Calculated properties

r2SCAN+rVV10 gives HF adsorbed at 2.3 nm⁻² on fluorinated bixbyite In₂O₃(111) bearing 3.4 bridge-bonded F per nm² (in-plane supercell area: 1.78 nm2) (remark: a rebuilt layer, which a real surface needn't reach) a ⟨q_Bader⟩ before modification, surface In sites taking up 1 added F of 1.95 e, a ⟨q_Bader⟩ after modification, surface In coordinated by 1 added F of 2.01 e, an avg. length of intact In–F/In–O back bonds, before modification, surface In binding 1 added F of 2.200 Å and an average length of intact back bonds to F and O after modification, for surface In bonded to 1 added F of 2.204 Å.

r2SCAN+rVV10 predicts that a reconstructed fluorinated rutile TiO₂(110) surface bearing both bridging and terminal F, with 0.9 HF adsorbed per nm² (in-plane supercell area: 1.15 nm2) (remark: sensitive to the slab's thickness) has a ⟨q_Bader⟩ before modification, surface O sites taking up 1 added H of -0.99 e, a ⟨q_Bader⟩ after modification, surface O coordinated by 1 added H of -1.21 e, a starting mean length of the surviving O–Ti back bonds at surface O to which 1 added H will be bonded of 1.808 Å and an average backbond length to Ti after the modification for surface O bound to 1 of the added H (intact backbonds only) of 1.992 Å.